compound, space group, system, functional, remark, result
orthorhombic ordered W0.25Mo0.75Se1.5Te0.5, Pmm2, "Sb atom occupying a Te lattice site, 1 out of 4", DFT-LDA, doubtful, net spin moment of the cell 0.002 μB; largest spin moment on one atom 0.000 μB
SrZn3Ga9, P-1, "neutral Ga vacancy (6-fold site), 26-atom cell", DFT (r2SCAN), -, density of states within about 0.4 eV of the Fermi level 0.341 states/eV per atom
triclinic ReTe4W, P-1, "atomically thin sheet, 2L", r2SCAN+D3(BJ), -, work function 4.49 eV
GeNi6Zn2, -, "(10-10)-oriented slab, thickness ≈ 12 Å, indices referred to the ordered cell, Au substituted for the outermost Ni", HISS, -, work function 5.04 eV
VFeIrRh, I-4m2, "neutral Fe-on-Rh antisite, 32-atom cell, from the pure elements", PET-OMat-S (machine-learned potential), -, formation energy 0.53 eV
trigonal NbTe4Zr, P-3m1, "vanadium atom occupying a Nb lattice site, 1 out of 4", r2SCAN+rVV10, -, substitution energy -0.06 eV
tetragonal C3Nb2Ta(100) slab, P4/nmm, slab thickness = 9.4 Å, hybrid DFT (HSE06), -, work function 3.83 eV
orthorhombic BaGa2Ge2(100) slab, Cmcm, slab thickness = 8.8 Å, hybrid DFT (HSE06), -, calculated band gap 0.00 eV
triclinic Rb4Se4Th, P-1, -, DFT-LDA, -, calculated band gap 1.48 eV
hexagonal AuBPd3Y, P6/mmm, "Hf atom occupying an Y lattice site (18-fold site), 1 out of 6", DFT (r2SCAN), -, lattice constant a 5.438 Å; lattice constant c 7.587 Å; mean distance from the doped site to its 18 nearest neighbours 3.079 Å; change in volume per atom -0.718 %
Ca2AgIn, Fm-3m, -, hybrid DFT (HSE06), -, calculated band gap 0.00 eV
monoclinic C4HfW3, C2/m, -, DFT (PBEsol), -, bulk modulus 341 GPa
Mg4AlSn, P4/mmm, "neutral H interstitial, 24-atom cell", DFT (r2SCAN), -, largest shift of a host atom 0.145 Å
triclinic AgPS4, P-1, "neutral S monovacancy (site 2 of 4), 36-site supercell, all Δμ = 0 relative to the elemental phases", r2SCAN+D3(BJ), -, formation energy 0.96 eV
InGaTe3, Cc, "(010) surface, 19.2 Å film", r2SCAN+SOC, doubtful: it includes the strain energy of another functional's geometry, surface energy 0.29 J/m2
orthorhombic AuCu2Zn, Pmm2, -, rVV10, doubtful: it includes the strain energy of another functional's geometry, formation energy -0.05 eV/atom